Simulation summary

HSE06 gives Lu on Hf's site next to Y on Hf's site in monoclinic HfO2 (P21/c) (charge -1, spin 1/2, about C1 symmetry, nucleus: O with 3 Hf at 2.05 to 2.16 Å, 2.65 Å from the atom with the most spin) (remark: this charge is never the stable one) a site-projected net spin of p character (PAW sphere) of 0.075 electrons.
HSE06 predicts that a silicon–zinc defect pair (Si(Al)–Zn(Al)) in wurtzite aluminum nitride (No. 186) (charge +1, spin 1/2, about C1 symmetry, nucleus: N with 3 Al at 1.84 to 1.89 Å and 1 Zn at 1.95 Å, 3.28 Å from the atom with the most spin) has a site-projected net spin of p character (PAW sphere) of 0.042 electrons.
HSE06 predicts that a chromium atom occupying an aluminum lattice site (Cr(Al)) in sapphire (aluminum oxide) (charge -2, spin 5/2, about C3 symmetry, nucleus: O with 3 Al at 1.78 to 1.87 Å, 2.5 Å from the atom with the most spin, mean of 3 alike) has a site-projected net spin of p character (PAW sphere) of 0.016 electrons.